Computed values

Task: estimate the r2SCAN+rVV10 result for Cu(111) on top of BP(110) (remark: this method failed its lab check).
Answer: ideal work of separation (W_sep) 2.36 J/m^2, W_adh (upper limit 2 × metal surface energy) 2.36 J/m^2 and contact angle θ 74 deg

Task: estimate the r2SCAN+rVV10 result for Fm-3m HfO2(110) on Pm-3m TlBr(110).
Answer: separation work 0.65 J/m^2, minimum interfacial distance 2.54 Å and interface dipole -0.32 eV

Q: What does r2SCAN+rVV10 give for P63/mmc Ta4AlC3(0001) on Pnma GdGaO3(110) (remark: this method failed a lab check: work of separation)?
A: The separation work is 2.59 J/m^2.

Q: What does r2SCAN+rVV10 give for Na(110) on top of NiGe(011)?
A: The ideal work of separation (W_sep) is 1.50 J/m^2, the W_adh (upper limit 2 × metal surface energy) is 0.53 J/m^2, the contact angle θ is 0 deg and the separation between the metal and substrate slabs is 1.73 Å.

Task: estimate the r2SCAN+rVV10 result for tetragonal SnO(001) with a pyrite-type PdAs2(100) overlayer (remark: this method failed a lab check: work of separation).
Answer: separation work 0.62 J/m^2

Q: What does r2SCAN+rVV10 give for P6/mmm SrAg5(10-10) on Im-3m Cr(100)?
A: The separation work is 2.01 J/m^2, the minimum interfacial distance is 2.66 Å and the contact potential V_c is 0.36 eV.

Task: estimate the r2SCAN+rVV10 result for Cm AlGa3N4(010) [wurtzite (11-20)] on I4/m XeIF7(001).
Answer: separation work 0.19 J/m^2, minimum interfacial distance 1.92 Å and interface dipole -0.34 eV

Task: estimate the r2SCAN+rVV10 result for Cmcm YSi(010) on P-3m1 SnS2(0001) (remark: this method failed a lab check: work of separation).
Answer: separation work 1.89 J/m^2

Task: estimate the r2SCAN+rVV10 result for trigonal Hf2N2S(0001) with a scheelite HfGeO4(112) overlayer.
Answer: separation work 2.82 J/m^2, minimum interfacial distance 1.91 Å and interface dipole 0.97 eV

Q: What does r2SCAN+rVV10 give for P4/mbm Ta3B2(100) on Fddd Sc2S3(001) (remark: this method failed a lab check: work of separation)?
A: The separation work is 2.36 J/m^2.

Q: What does r2SCAN+rVV10 give for monoclinic Ga2Se3(010) with a hexagonal Be(0001) overlayer (remark: this method failed a lab check: work of separation)?
A: The separation work is 0.56 J/m^2.

Task: estimate the r2SCAN+rVV10 result for β-SiB3(010) with a cubic YP(100) overlayer (remark: this method failed a lab check: work of separation).
Answer: separation work 1.51 J/m^2

Q: What does r2SCAN+rVV10 give for tetragonal BaTe2(112) with a sillenite-type Bi12SiO20(110) overlayer?
A: The separation work is 0.83 J/m^2, the minimum interfacial distance is 2.52 Å and the interface dipole is -0.56 eV.

Task: estimate the r2SCAN+rVV10 result for orthorhombic GeSe(100) with a hexagonal MoSe2(0001) overlayer.
Answer: separation work 0.39 J/m^2, minimum interfacial distance 3.45 Å and interface dipole 0.03 eV

Q: What does r2SCAN+rVV10 give for Im-3m W(110) on I-42d ZnSiAs2(110) (remark: this method failed a lab check: work of separation)?
A: The separation work is 3.09 J/m^2.

Q: What does r2SCAN+rVV10 give for P-4m2 AlGaAs2(112) [zincblende (110)] on Fd-3m Mg2GeO4(110)?
A: The separation work is 2.01 J/m^2, the minimum interfacial distance is 1.81 Å and the interface dipole is -0.42 eV.

Q: What does r2SCAN+rVV10 give for Y(0001) on LaOBr(001) (matlockite structure) (remark: this method failed a lab check: a work of adhesion's change between two substrates)?
A: The ideal work of separation (W_sep) is 0.63 J/m^2, the W_adh (upper limit 2 × metal surface energy) is 0.63 J/m^2 and the contact angle θ is 119 deg.

Q: What does r2SCAN+rVV10 give for cubic KMgF3(110) with a monoclinic BaTi2O5(10-1) overlayer?
A: The separation work is 1.42 J/m^2, the minimum interfacial distance is 2.00 Å and the interface dipole is -0.08 eV.

Q: What does r2SCAN+rVV10 give for orthorhombic Ca3VN3(010) with a tetragonal TiAl(101) overlayer (remark: this method failed a lab check: work of separation)?
A: The separation work is 1.87 J/m^2.

Task: estimate the r2SCAN+rVV10 result for Ag(111) on top of LiF(110) (remark: this method failed a lab check: a work of adhesion's change between two substrates).
Answer: ideal work of separation (W_sep) 0.47 J/m^2, W_adh (upper limit 2 × metal surface energy) 0.47 J/m^2 and contact angle θ 128 deg

Task: estimate the r2SCAN+rVV10 result for rhombohedral CaPdF6(01-12) with an orthorhombic BaCO3(101) overlayer.
Answer: separation work 0.88 J/m^2, minimum interfacial distance 2.30 Å and interface dipole -1.89 eV

Q: What does r2SCAN+rVV10 give for P-4m2 AlInAs2(112) [zincblende (110)] on F-43m AlAs(110)?
A: The separation work is 1.81 J/m^2, the minimum distance across the interface is 2.44 Å and the interface dipole is -0.08 eV.

Q: What does r2SCAN+rVV10 give for Ia-3 Lu2O3(110) on Ia-3 Dy2O3(110)?
A: The separation work is 3.27 J/m^2, the minimum interfacial distance is 2.17 Å and the interface dipole is 0.48 eV.

Task: estimate the r2SCAN+rVV10 result for TiO2(110) [P42/mnm] with a cubic CaF2(111) overlayer.
Answer: separation work 0.96 J/m^2, minimum interfacial distance 1.94 Å and interface dipole -0.57 eV